With r2SCAN+SOC, we obtain for W2Ru2CN [Imm2] a mean density of states in a window of roughly ±0.2 eV centred on E_F of 0.609 states/eV per atom.
Calculations on rhombohedral ordered Mg0.5Cd0.25Zn0.25O [R-3m] (+3% strain applied along the [0001] axis) with DFT (PBEsol) yield a volume of 11 Å³/atom.
Calculations on orthorhombic AlHI [Immm] with RPA@r2SCAN (remark: doubtful: it includes the strain energy of another functional's geometry) yield a formation energy from the elements of -0.1 eV/atom.
With rVV10, we obtain for triclinic TiAuCl6 [P-1] a bulk elastic modulus of 27 GPa.
Calculations on hexagonal Ba2AgAuP2 [P-6m2] with DFT (PBEsol) (remark: without LO-TO splitting) yield a highest optical phonon frequency at Γ of 236 cm⁻¹.
With rev-vdW-DF2, we obtain for tetragonal Nb2Al [I4/mmm] (remark: without LO-TO splitting) a highest optical phonon frequency at Γ of 304 cm⁻¹.
Calculations on CuAu-ordered Ga0.5Al0.5N (at 16 gigapascals) with DFT (r2SCAN) (remark: doubtful) yield an average electron effective mass of 0.37 m_e.
With AM05, we obtain for triclinic ordered Hf0.5Zr0.5Ti4Mn [P-1] a mean density of states in a window of roughly ±0.4 eV centred on E_F of 1.028 states/eV per atom.
Calculations on trigonal EuMn2Sb2 [P3m1] with vdW-DF2 yield a mean density of states in a window of roughly ±0.2 eV centred on E_F of 1.089 states/eV per atom, a spin polarisation near the Fermi level of 69.33 % and a largest atomic spin magnetic moment of 6.599 μB.
Calculations on Tl2AlH5 [P4/mmm] with DFT (LDA) yield a formation energy from the elements of 0.1 eV/atom.
Calculations on rhombohedral ordered GeS0.5Te0.5 [R3m] (at 2 gigapascals) with r2SCAN+rVV10 yield a calculated E_g of 0.5 eV.
With PET-MAD-S 1.6 (machine-learned potential), we obtain for hexagonal ZnMoN2 [P63mc] (remark: without LO-TO splitting) a highest optical phonon frequency at Γ of 842 cm⁻¹.
Calculations on Sc2CoAg [P4/mmm] (at 1.5 GPa) with PBEsol+DMFT yield a calculated E_g of 0.0 eV.
With DFT (PBEsol), we obtain for trigonal ordered Mg0.5Hg0.25Zn0.25S [P3m1] an average electron effective mass of 0.17 m_e.
Calculations on cubic NaLaAuAs [F-43m] with DFT (PBEsol) (remark: without LO-TO splitting) yield a highest optical phonon frequency at Γ of 177 cm⁻¹.
Calculations on tetragonal MnAl (manganese aluminum) [P4/mmm] (at 5 gigapascals) with DFT (PBEsol) yield a mean density of states in a window of roughly ±0.2 eV centred on E_F of 0.980 states/eV per atom, an average electron speed at the Fermi level of 2.797 10⁵ m/s, a spin polarisation near the Fermi level of -82.57 % and a largest atomic spin magnetic moment of 1.795 μB. Measurements on MnAl (τ, P4/mmm) at ambient pressure find an ordered moment of 1.94 μB (for Mn).